{"compound": "a regular As-As bond near the interface of Al2O3 on As-terminated GaAs(001)", "system": "1.0 Å into the GaAs from interface 1, the upper As-terminated (001) face of GaAs against Al2O3, total charge 0, reaction: among the atoms of As-As + HF, a step that breaks As-H and forms As-H", "method": "r2SCAN", "remark": "one path at one site in one model; not checked against measurements", "EIS relative to neutral site + HF(g) [eV]": -2.16, "final-state energy, EFS, with the bare neutral site and HF in the gas phase as the energy zero [eV]": -1.56}
{"compound": "amorphous ternary oxide containing indium and zinc in a mole ratio of 1 to 2", "system": "In atom (bonded to 5 O; 3.60 Å from the defect) at interstitial H (charge -1; as H on metal; nearest metals Zn at 1.6 Å, In at 1.8 Å, Zn at 2.3 Å, Zn at 3.3 Å and In at 3.4 Å)", "method": "r2SCAN", "remark": "such values missed their lab check, which had only other elements; a learned potential made the glass; usually not the lowest form at this charge; the sign means little, as η is near 1", "C_Q(¹¹⁵In) [MHz]": -141, "asymmetry parameter η of the electric field gradient tensor": 0.98}
{"compound": "H/Si(110) (H-capped everywhere but the reacting site)", "system": "band of the bend of SiH bonded to three Si (4 modes per cell) beside the reacting site before the step SiHCl3(g) → SiHCl2* + Cl* (at two bonded surface atoms (bare Ge and bare Ge)), A_cell = 1.3 nm²", "method": "r2SCAN+rVV10", "mean harmonic wavenumber weighted by IR intensity [cm^-1]": 623, "ω_harm (D in place of H) [cm^-1]": 465}
{"compound": "an extra C atom in amorphous Ti47N33O20", "system": "in one cell, at the highest saddle of the easiest endless path, with nearby atoms N 1.89, Ti 2.02, N 2.04, Ti 2.08, Ti 2.16, Ti 2.22, Ti 2.58 Å away, without zero-point energy", "method": "PBEsol on rescaled r2SCAN geometries", "remark": "not checked against measurements; a site's energy may be too low, if the glass itself settled; a most stable site has a host atom moved to another place, and a lower one may have been missed; an unconverged hop may be higher; for H in metallic glasses such barriers are mostly above the measured ones; a learned potential made the glass", "activation energy for diffusion Qd [eV]": 4.88}